| Formula | Symmetry | System | Theory | Remark | Result |
|---|---|---|---|---|---|
| 4H-silicon carbide | P63mc | potassium interstitial migration, path: the lowest for long-range travel within one plane, charge +1 | HSE06 hybrid DFT | depends on the cell's size; not checked against measurements | lowest principal value of the saddle's elastic dipole less the ground state's orientation average (positive if it expands the crystal) -5.1 eV; middle principal value of the saddle's elastic dipole less the ground state's orientation average (positive if it expands the crystal) -4.2 eV; highest principal value of the saddle's elastic dipole less the ground state's orientation average (positive if it expands the crystal) 10.9 eV |
| AlN (aluminum nitride) | P63mc | ordered alloy with Y substituting for 1 of 2 Al atoms, wurtzite, charge-neutral AlYN2 cell, space group P3m1, Y occupying entire (0001) planes, (10-10)[-12-10] shear with all other stress components relaxed | r2SCAN meta-GGA | - | true shear stress (at 15.7% shear strain) 5.44 GPa; true shear stress (at 17.5% shear strain) 5.36 GPa; true shear stress (at 21% shear strain) 4.35 GPa |
| reaction Ti(CH3CH(CH3)OH)(CH3CH(CH3)O)2N* → Ti(CH3CH(CH3)O)2N* + CH3CH(CH3)OH* on N/Ti-terminated TiN(100) | - | - | rev-vdW-DF2 | this method puts whole depositions too far uphill | reaction energy (each species adsorbed separately) 0.40 eV |
| InGaZnO4 | P2/m | interstitial H next to interstitial O, with its cations ordered, net spin 1 μB at charge 0 and 0 μB at charge -1 | DD-r²SCAN | one charge is never the lowest (negative U); such values missed their lab check | relaxation energy (charge 0, from the geometry of charge -1) 1.20 eV; Huang Rhys factor (charge 0, from the geometry of charge -1) 52; effective phonon energy (charge 0, along the 0/-1 configuration coordinate) 19 meV; relaxation energy (charge -1, from the geometry of charge 0) 1.76 eV; Huang Rhys factor (charge -1, from the geometry of charge 0) 53; effective phonon energy (charge -1, along the 0/-1 configuration coordinate) 30 meV |
| near-interfacial V_O defect with one F atom added, a-Al2O3 on a-In3GaZn2O8 | - | d_int = 0.4 Å (in a-In3GaZn2O8, from interface #1) | HISS | one site in one model; a lower structure may be missing; not checked against measurements | binding energy (positive if bound) relative to a free F atom (Fermi level at the VBM of amorphous In3GaZn2O8) 1.91 eV; binding energy (positive if bound) relative to a free F atom (Fermi level at mid-gap of amorphous In3GaZn2O8) 3.50 eV; binding energy (positive if bound) relative to a free F atom (Fermi level at the CBM of amorphous In3GaZn2O8) 5.10 eV |
| wurtzite-structure GaN containing 16.7 at.% zinc and 16.7 at.% zirconium relative to total cations | - | unstressed single-domain crystal, disorder represented by a single Ga32Zn8Zr8N48 quasirandom cell | DFT (PBEsol) | not checked against measurements | elastic constant C11 278 GPa; elastic constant C12 130 GPa; elastic constant C13 111 GPa; elastic constant C33 251 GPa; elastic constant C44 71 GPa |
| gaseous SnF4(PH3)⁻ | - | doublet, in loosely held pieces, anion of: tetrafluoro(phosphine)tin | ωB97X-D3(BJ) | - | zero-point energy 0.882 eV |
| amorphous In-Ga-Zn oxide (In:Ga:Zn = 5:1:6) | - | O atom (neighbours Zn at 2.00 Å (which has 4 O), In at 2.10 Å (5 O), In at 2.11 Å (6 O), Zn at 2.13 Å (4 O); 2.59 Å from the defect) at an O vacancy (charge 0; the missing O was bonded to 2 In and 2 Zn; nearest metals In at 1.4 Å, Zn at 2.2 Å, Zn at 2.6 Å, Zn at 2.6 Å and In at 2.7 Å) | LAK on r²SCAN geometries | such values missed their lab check; a learned potential made the glass | quadrupole coupling C_Q of ¹⁷O 1.66 MHz; field-gradient asymmetry η 0.44 |